compound; symmetry; theory; result
NaAgAl2S4; Pc; HSEsol; calculated band-gap energy 3.59 eV
Fe11Co3Ir2; P4/mmm; r2SCAN; formation energy from the elements -0.16 eV/atom